Calculations on the breaking of the Sc-N bond in a cluster model of ScN, Sc(OH)₂(H₂O)-NHSc(OH)₂(H₂O), on reaction with HCl in the aqueous phase (pathway with the new ligand coordinating to the metal first, 3 additional explicit waters, preformed etchant complex at 1 mol/L) with PBE0-D3(BJ)/SMD//B3LYP-D4 (remark: this method missed its lab check; the metal has fewer neighbors than in many solids, so may react far more easily than its film; the metal may hold too few waters; ωB97M-V's barriers on metals are below measured ones; forms with a further bridge, which can be much lower, were left out) yield a Gibbs free energy barrier at 25 °C (largest rise from the reactants or any preceding minimum) of 61.5 kJ mol⁻¹ and a common logarithm of the transition-state theory (TST) rate per bond per second with 1 molar pre-associated etchant at 25 °C of 2.0.

With LC-ωPBE-D3(BJ)/SMD//B3LYP-D4, we obtain for the aqueous cleavage of the Ge-Ge bond of Ge(OGeH3)2(GeH3)-GeH3 (a cluster model of germanium under its native oxide) by HF (3 additional explicit water molecules, 1 M etchant, associative mechanism) (remark: this method missed its lab check; rough, as its top isn't a saddle; ωB97M-V's barriers for Ge and SiGe are far above those from measured etch rates) a Gibbs free energy barrier at 25 °C (largest rise from the reactants or any preceding minimum) of 143.7 kJ mol⁻¹ and a lg(k/s⁻¹) per bond from Eyring theory at 25 °C and c(etchant) = 1 mol/L of -12.4.

Calculations on the wet chemical oxidation of the Si-Ge bond in SiGe (cluster model Si(OH)F₂-GeH₃) by HO₂⁻ in water (multistep oxidation in 1 M etchant with 3 extra explicit solvent waters) with LC-ωPBE-D3(BJ)/SMD//B3LYP-D4 (remark: this method missed its lab check; another of the molecules may react from a side branch more easily; rough, as its top isn't a saddle; ωB97M-V's barriers for Ge and SiGe are far above those from measured etch rates) yield a Gibbs free energy barrier at 25 °C (largest rise from the reactants or any preceding minimum) of 50.1 kJ mol⁻¹ and a lg(k/s⁻¹) per bond from Eyring theory at 25 °C and c(etchant) = 1 mol/L of 4.0.

With PBE0-D3(BJ)/SMD//B3LYP-D4, we obtain for the aqueous Si(OSiH₃)F₂-OSiH₃ + F⁻ reaction (Si–O cleavage, SiO₂ cluster model) (2 additional explicit water molecules, 1 M etchant, associative mechanism) (remark: this method missed its lab check) a Gibbs free energy barrier at 25 °C (largest rise from the reactants or any preceding minimum) of 61.2 kJ mol⁻¹ and a lg(k/s⁻¹) per bond from Eyring theory at 25 °C and c(etchant) = 1 mol/L of 2.1.

Calculations on the aqueous cleavage of the Ti-N bond of Ti(OOH)(OH)2-NHTi(OH)3 (a cluster model of titanium nitride in peroxide) by HCl (alternative to the lowest reaction path found, bond from metal to entering group formed first, 3 extra explicit waters, c(etchant) = 1 mol/L, etchant fragments already together) with PBE0-D3(BJ)/SMD//B3LYP-D4 (remark: this method missed its lab check; rough, as a constrained structure stands in for a saddle; the metal has fewer neighbors than in many solids, so may react far more easily than its film; the metal may hold too few waters; ωB97M-V's barriers on metals are below measured ones; forms with a further bridge, which can be much lower, were left out) yield a Gibbs free energy barrier at 25 °C (largest rise from the reactants or any preceding minimum) of 69.3 kJ mol⁻¹.

With ωB97M-V/C-PCM//B3LYP-D4, we obtain for the aqueous cleavage of the Si-O bond of Si(OH)F2-OSiH3 (a cluster model of SiO2) by OH⁻ (6 further explicit waters, etchant at 1 mol/L, associative path) (remark: this method missed its lab check) a Gibbs free energy barrier at 25 °C (largest rise from the reactants or any preceding minimum) of 60.5 kJ mol⁻¹ and a lg(k/s⁻¹) per bond from Eyring theory at 25 °C and c(etchant) = 1 mol/L of 2.2.

With r²SCAN-D4/SMD//B3LYP-D4, we obtain for the aqueous cleavage of the Sc-N bond of ScCl2(H2O)-NHSc(OH)2(H2O) (a cluster model of ScN) by HF2⁻ (3 further explicit waters, etchant at 1 mol/L, a path on which the metal first binds the new group) (remark: this method missed its lab check; rough, as its top isn't a saddle; the metal has fewer neighbors than in many solids, so may react far more easily than its film; the metal may hold too few waters; ωB97M-V's barriers on metals are below measured ones; forms with a further bridge, which can be much lower, were left out) a Gibbs free energy barrier at 25 °C (largest rise from the reactants or any preceding minimum) of 51.0 kJ mol⁻¹ and a lg(k/s⁻¹) per bond from Eyring theory at 25 °C and c(etchant) = 1 mol/L of 3.9.

With ωB97M-V/C-PCM//B3LYP-D4, we obtain for the aqueous cleavage of the Si-N bond of Si(NH2)3-NH2 (a cluster model of silicon nitride) by water (1 further explicit water, in pure water, associative path) (remark: this method missed its lab check; ωB97M-V's Si-N barriers are far below those from measured etch rates) a Gibbs free energy barrier at 25 °C (largest rise from the reactants or any preceding minimum) of 95.3 kJ mol⁻¹ and a log10 k (Eyring, per bond, k in s⁻¹, 25 °C, pure water) of -3.9.

Calculations on the aqueous oxidation of the Si-Si bond of SiH3-SiH3 (a cluster model of silicon) by H2O2 with HCl (3 extra waters included explicitly, relative to the preassociated etchant at 1 M, multistep oxidation path) with PBE0-D3(BJ)/SMD//B3LYP-D4 (remark: this method missed its lab check; the vibrations don't confirm a saddle) yield a Gibbs free energy barrier at 25 °C (largest rise from the reactants or any preceding minimum) of 136.5 kJ mol⁻¹ and a common logarithm of the transition-state theory (TST) rate per bond per second with 1 molar pre-associated etchant at 25 °C of -11.1.

Calculations on the aqueous cleavage of the Si-Ge bond of SiH2(GeH3)-GeH3 (a cluster model of SiGe) by OH⁻ (4 further explicit waters, etchant at 1 mol/L, associative path) with ωB97M-V/SMD//B3LYP-D4 (remark: this method missed its lab check; ωB97M-V's barriers for Ge and SiGe are far above those from measured etch rates) yield a Gibbs free energy barrier at 25 °C (largest rise from the reactants or any preceding minimum) of 51.0 kJ mol⁻¹, a lg(k/s⁻¹) per bond from Eyring theory at 25 °C and c(etchant) = 1 mol/L of 3.9 and an Eyring log(k_2/M⁻¹ s⁻¹) per bond at 25 °C and infinite dilution of 3.9.

Calculations on the aqueous cleavage of the Si-O bond of Si(OSiH3)(OH)2-OSiH3 (a cluster model of SiO2) by HF2⁻ (2 further explicit waters, etchant at 1 mol/L, associative path) with DLPNO-CCSD(T)/CBS//B3LYP-D4 plus ωB97M-V/SMD solvation (remark: this method missed its lab check) yield a Gibbs free energy barrier at 25 °C (largest rise from the reactants or any preceding minimum) of 47.2 kJ mol⁻¹ and a lg(k/s⁻¹) per bond from Eyring theory at 25 °C and c(etchant) = 1 mol/L of 4.5.

With LC-ωPBE-D3(BJ)/SMD//B3LYP-D4, we obtain for the aqueous cleavage of the Si-N bond of SiF3-NHCH3 (a cluster model of SiCN) by HF with H3O⁺ (3 further explicit waters, etchant at 1 mol/L, its parts already together, associative path) (remark: this method missed its lab check; ωB97M-V's Si-N barriers are far below those from measured etch rates) a Gibbs free energy barrier at 25 °C (largest rise from the reactants or any preceding minimum) of 79.3 kJ mol⁻¹ and a common logarithm of the transition-state theory (TST) rate per bond per second with 1 molar pre-associated etchant at 25 °C of -1.1.

With ωB97M-V/C-PCM//B3LYP-D4, we obtain for aqueous-phase oxidation of the Ge-Ge bond of GeH(GeH₃)₂-GeH₃ (Ge cluster model) by H₂O₂ + NH₃ (microsolvated by 3 additional waters, 1 M etchant with its components preassociated, oxidation in a single step) (remark: this method missed its lab check; ωB97M-V's barriers for Ge and SiGe are far above those from measured etch rates) a Gibbs free energy barrier at 25 °C (largest rise from the reactants or any preceding minimum) of 145.1 kJ mol⁻¹ and a common logarithm of the transition-state theory (TST) rate per bond per second with 1 molar pre-associated etchant at 25 °C of -12.6.

With PBE0-D3(BJ)/SMD//B3LYP-D4, we obtain for aqueous-phase rupture of the Ge–O linkage in Ge(OH)₃-OSiH₃, a cluster mimicking the oxide on SiGe, by the HF₂⁻ anion (6 additional explicit water molecules, 1 M etchant, associative mechanism) (remark: this method missed its lab check) a Gibbs free energy barrier at 25 °C (largest rise from the reactants or any preceding minimum) of 40.9 kJ mol⁻¹ and a lg(k/s⁻¹) per bond from Eyring theory at 25 °C and c(etchant) = 1 mol/L of 5.6.

With r²SCAN-D4/SMD//B3LYP-D4, we obtain for the aqueous cleavage of the Ge-Si bond of GeH2F-SiH3 (a cluster model of SiGe) by F⁻ (3 further explicit waters, etchant at 1 mol/L, direct path with no adduct) (remark: this method missed its lab check; ωB97M-V's barriers for Ge and SiGe are far above those from measured etch rates) a Gibbs free energy barrier at 25 °C (largest rise from the reactants or any preceding minimum) of 143.6 kJ mol⁻¹ and a lg(k/s⁻¹) per bond from Eyring theory at 25 °C and c(etchant) = 1 mol/L of -12.4.

With PBE0-D3(BJ)/SMD//B3LYP-D4, we obtain for the breaking of the Si-O bond in a cluster model of SiO₂, SiF₃-OSi(OH)₃, on reaction with HF in the aqueous phase (1 more explicit water molecule(s), etchant 1 M, non-lowest associative channel) (remark: this method missed its lab check; a structure keeps a stray imaginary mode) a Gibbs free energy barrier at 25 °C (largest rise from the reactants or any preceding minimum) of 52.5 kJ mol⁻¹.

With LC-ωPBE-D3(BJ)/SMD//B3LYP-D4, we obtain for the aqueous oxidation of the Si-Si bond of Si(BH3⁻)(SiH3)(OH)-SiH3 (a cluster model of silicon with boron) by H2O2 (with 3 more explicit water molecules and 1 mol dm⁻³ etchant, oxidation in more than one step, not the most favourable route found) (remark: this method missed its lab check) a Gibbs free energy barrier at 25 °C (largest rise from the reactants or any preceding minimum) of 153.7 kJ mol⁻¹.

Calculations on the aqueous cleavage of the Si-N bond of Si(OSi(OH)3)(OH)2-NHSiH3 (a cluster model of nitride with silica on it) by HF2⁻ with NH4⁺ (3 further explicit waters, etchant at 1 mol/L, its parts already together, associative path) with r²SCAN-D4/SMD//B3LYP-D4 (remark: this method missed its lab check; ωB97M-V's Si-N barriers are far below those from measured etch rates) yield a Gibbs free energy barrier at 25 °C (largest rise from the reactants or any preceding minimum) of 31.2 kJ mol⁻¹ and a common logarithm of the transition-state theory (TST) rate per bond per second with 1 molar pre-associated etchant at 25 °C of 7.3.

Calculations on the breaking of the Ge-Si bond in a cluster model of SiGe, Ge(SiH₃)(OH)₂-SiH₃, on reaction with HF in the aqueous phase (1 M etchant, +2 explicit H2O, direct reaction, no adduct formed) with ωB97M-V/SMD//B3LYP-D4 (remark: this method missed its lab check; ωB97M-V's barriers for Ge and SiGe are far above those from measured etch rates) yield a Gibbs free energy barrier at 25 °C (largest rise from the reactants or any preceding minimum) of 157.8 kJ mol⁻¹, a lg(k/s⁻¹) per bond from Eyring theory at 25 °C and c(etchant) = 1 mol/L of -14.9 and an Eyring log(k_2/M⁻¹ s⁻¹) per bond at 25 °C and infinite dilution of -14.9.

Calculations on the cleavage of the Zr–O bond by H₂O₂ (O–O bond retained) in water for the ZrF₃-OZr(OH)₃ cluster model of ZrO₂ (3 additional explicit waters, etchant concentration 1 mol/L, via initial coordination of the entering group to the metal) with PBE0-D3(BJ)/SMD//B3LYP-D4 (remark: this method missed its lab check; the metal has fewer neighbors than in many solids, so may react far more easily than its film; the metal may hold too few waters; ωB97M-V's barriers on metals are below measured ones; forms with a further bridge, which can be much lower, were left out) yield a Gibbs free energy barrier at 25 °C (largest rise from the reactants or any preceding minimum) of 45.4 kJ mol⁻¹ and a lg(k/s⁻¹) per bond from Eyring theory at 25 °C and c(etchant) = 1 mol/L of 4.8.

With ωB97M-V/SMD//B3LYP-D4, we obtain for the aqueous WO₂(OH)-OWO₂OH + F⁻ reaction (W–O cleavage, WO₃ cluster model) (1 further explicit water, [etchant] = 1 M, path with the metal binding the incoming group first) (remark: this method missed its lab check; rough, as its top isn't a saddle; the metal has fewer neighbors than in many solids, so may react far more easily than its film; the metal may hold too few waters; with so few waters the barrier may be far off; ωB97M-V's barriers on metals are below measured ones; forms with a further bridge, which can be much lower, were left out) a Gibbs free energy barrier at 25 °C (largest rise from the reactants or any preceding minimum) of 39.7 kJ mol⁻¹ and a lg(k/s⁻¹) per bond from Eyring theory at 25 °C and c(etchant) = 1 mol/L of 5.8.

Calculations on the aqueous oxidation of the Si-H bond of Si(OSiH3)(SiH3)2-H (a cluster model of silicon's native oxide) by H2O2 with F⁻ (3 extra waters included explicitly, relative to the preassociated etchant at 1 M, multistep oxidation path) with PBE0-D3(BJ)/SMD//B3LYP-D4 (remark: this method missed its lab check) yield a Gibbs free energy barrier at 25 °C (largest rise from the reactants or any preceding minimum) of 83.1 kJ mol⁻¹ and a common logarithm of the transition-state theory (TST) rate per bond per second with 1 molar pre-associated etchant at 25 °C of -1.8.

With r²SCAN-D4/SMD//B3LYP-D4, we obtain for the cleavage of the Si–Si bond in the Si cluster model Si(SiH₃)F₂-SiH₃ by aqueous OH⁻ (1 M etchant, 4 more waters treated explicitly, associative channel, distinct from the lowest-lying path found) (remark: this method missed its lab check) a Gibbs free energy barrier at 25 °C (largest rise from the reactants or any preceding minimum) of 41.1 kJ mol⁻¹.

With ωB97M-V/SMD//B3LYP-D4, we obtain for the reaction of H₃PO₄ with the zirconium silicate model compound ZrF₃-OSi(OH)₃ to break the Zr–O bond under aqueous conditions (3 additional explicit water molecules, 1 M etchant, alternative to the lowest pathway found, incoming group binds to the metal first) (remark: this method missed its lab check; the metal has fewer neighbors than in many solids, so may react far more easily than its film; the metal may hold too few waters; ωB97M-V's barriers on metals are below measured ones; forms with a further bridge, which can be much lower, were left out) a Gibbs free energy barrier at 25 °C (largest rise from the reactants or any preceding minimum) of 34.8 kJ mol⁻¹.

With r²SCAN-D4/SMD//B3LYP-D4, we obtain for the cleavage by aqueous F⁻ of the Si-N bond of Si(NH₂)₂-NH in the ring Si(NH₂)₂NH(SiH₂NH)₃, a cluster model for silicon nitride (3 additional explicit water molecules, 1 M etchant, associative mechanism) (remark: this method missed its lab check; ωB97M-V's Si-N barriers are far below those from measured etch rates) a Gibbs free energy barrier at 25 °C (largest rise from the reactants or any preceding minimum) of 74.8 kJ mol⁻¹ and a lg(k/s⁻¹) per bond from Eyring theory at 25 °C and c(etchant) = 1 mol/L of -0.3.

Calculations on the aqueous cleavage of the Si-Si bond of SiF3-SiH2PH2 (a cluster model of phosphorus-doped silicon) by F⁻ (3 additional explicit water molecules, 1 M etchant, associative mechanism) with PBE0-D3(BJ)/SMD//B3LYP-D4 (remark: this method missed its lab check) yield a Gibbs free energy barrier at 25 °C (largest rise from the reactants or any preceding minimum) of 67.4 kJ mol⁻¹ and a lg(k/s⁻¹) per bond from Eyring theory at 25 °C and c(etchant) = 1 mol/L of 1.0.

With DLPNO-CCSD(T)/CBS//B3LYP-D4 plus ωB97M-V/SMD solvation, we obtain for Si-H bond oxidation by H₂O₂ in aqueous solution (Si cluster model SiH(SiH₃)(OH)-H) (with 3 more explicit water molecules and 1 mol dm⁻³ etchant, oxidation in more than one step, not the most favourable route found) (remark: this method missed its lab check) a Gibbs free energy barrier at 25 °C (largest rise from the reactants or any preceding minimum) of 126.6 kJ mol⁻¹.

With r²SCAN-D4/SMD//B3LYP-D4, we obtain for the aqueous cleavage of the Ga-N bond of Ga(OH)2(H2O)-NHGa(OH)2(H2O) (a cluster model of GaN) by HF2⁻ (3 further explicit waters, etchant at 1 mol/L, a path on which the metal first binds the new group) (remark: this method missed its lab check; the metal has fewer neighbors than in many solids, so may react far more easily than its film; the metal may hold too few waters; ωB97M-V's barriers on metals are below measured ones; forms with a further bridge, which can be much lower, were left out) a Gibbs free energy barrier at 25 °C (largest rise from the reactants or any preceding minimum) of 55.8 kJ mol⁻¹ and a lg(k/s⁻¹) per bond from Eyring theory at 25 °C and c(etchant) = 1 mol/L of 3.0.

With ωB97M-V/SMD//B3LYP-D4, we obtain for the wet-etch reaction in which HF in water breaks the Si-Si bond of silicon modeled as a SiH(SiH₃)₂-SiH₃ cluster (4 additional explicit water molecules, 1 M etchant, associative mechanism) (remark: this method missed its lab check) a Gibbs free energy barrier at 25 °C (largest rise from the reactants or any preceding minimum) of 119.4 kJ mol⁻¹, a lg(k/s⁻¹) per bond from Eyring theory at 25 °C and c(etchant) = 1 mol/L of -8.1 and an Eyring log(k_2/M⁻¹ s⁻¹) per bond at 25 °C and infinite dilution of -8.1.

Calculations on the aqueous cleavage of the Si-N bond of SiF3-N(SiH3)2 (a cluster model of silicon nitride) by F⁻ (1 further explicit water, etchant at 1 mol/L, associative path) with DLPNO-CCSD(T)/CBS//B3LYP-D4 plus ωB97M-V/SMD solvation (remark: this method missed its lab check; with so few waters the barrier may be far off; ωB97M-V's Si-N barriers are far below those from measured etch rates) yield a Gibbs free energy barrier at 25 °C (largest rise from the reactants or any preceding minimum) of 81.5 kJ mol⁻¹ and a lg(k/s⁻¹) per bond from Eyring theory at 25 °C and c(etchant) = 1 mol/L of -1.5.

With r²SCAN-D4/SMD//B3LYP-D4, we obtain for HF₂⁻-induced splitting of Hf(OH)₃-OHf(OH)₃ (HfO₂ model cluster) at its Hf–O bond under aqueous conditions (6 additional explicit waters, etchant concentration 1 mol/L, via initial coordination of the entering group to the metal) (remark: this method missed its lab check; the metal has fewer neighbors than in many solids, so may react far more easily than its film; the metal may hold too few waters; ωB97M-V's barriers on metals are below measured ones; forms with a further bridge, which can be much lower, were left out) a Gibbs free energy barrier at 25 °C (largest rise from the reactants or any preceding minimum) of 52.2 kJ mol⁻¹ and a lg(k/s⁻¹) per bond from Eyring theory at 25 °C and c(etchant) = 1 mol/L of 3.6.

With r²SCAN-D4/SMD//B3LYP-D4, we obtain for Si nitride Si-N bond cleavage by OH⁻ (Si(OH)₃-NHSiH₃ cluster, aqueous phase) (no extra explicit H2O, [etchant] = 1 M, associative mechanism) (remark: this method missed its lab check; with so few waters the barrier may be far off; ωB97M-V's Si-N barriers are far below those from measured etch rates) a Gibbs free energy barrier at 25 °C (largest rise from the reactants or any preceding minimum) of 69.0 kJ mol⁻¹ and a lg(k/s⁻¹) per bond from Eyring theory at 25 °C and c(etchant) = 1 mol/L of 0.7.